First-principles data

We ran HSE06 on O_i near the a-Al2O3/a-InGa3Zn2O8 interface (1.2 Å into the amorphous Al2O3 from interface 2, bonded to 1 Ga + 1 O + 1 Zn at charge +2, bonded to 2 Al + 1 Zn at charge -2) (remark: one site in one model; the glass itself may hold the carrier; not converged with the cell's size; its depth differs with its charge; this method missed its lab check) and found that its transition level above valence band of amorphous InGa3Zn2O8 (+1/0) is 0.51 eV, its transition level below conduction band of amorphous InGa3Zn2O8 (+1/0) is 2.35 eV, its transition level above valence band of amorphous Al2O3 (+1/0) is 0.16 eV and its transition level below conduction band of amorphous Al2O3 (+1/0) is 5.28 eV.

When H_i near the a-HfO2/a-InGa3Zn2O8 interface (3.3 Å into the amorphous InGa3Zn2O8 from interface 2, bonded to 1 O at charge +1, bonded to 1 O at charge -1) is calculated with HISS (remark: one site in one model; one charge is only metastable; includes a wider rearrangement of the stack; the H stays a proton, with its electrons on the stack's own atoms; not converged with the cell's size; a charge may be bound only by the small cell; its depth differs with its charge; the same calculation in HSE06 missed its lab check), the transition level above valence band of amorphous InGa3Zn2O8 (+1/0) is 5.19 eV.